- a (11-22) grain boundary in Ru with C in hole 2: r2SCAN energy of segregation per defect -0.111 eV, grain-boundary energy γGB 0.71 J/m², grain boundary expansion 0.346 Å, grain boundary specific resistivity 0.6169 fΩ m²
- Ru (11-24) grain boundary with S at interstitial site 1 and B at interstitial site 2: PET-MAD (a learned potential) energy of segregation per defect -2.10 eV, grain-boundary energy γGB -0.384 J/m², grain boundary expansion 0.648 Å
- indium replacing silicon at site 4 (surrounded by 2 Ti and 4 Si) in atomic plane 2 of sample 3 of an amorphous Ti0.50Si0.50 contact on silicon: r2SCAN (VASP, relaxed, spin orbit: False) impurity segregation energy from the bulk -1.29 eV, ΔΦBn 0.135 eV, extra volume due to the impurity atom 9.90 Å3
- Σ5(210) Co GB with C_Co at the tight site in a cell enlarged by a factor of 4: PET-OMATPES (a learned potential) energy of segregation per defect 0.196 eV, grain-boundary energy γGB 1.55 J/m², grain boundary expansion 0.272 Å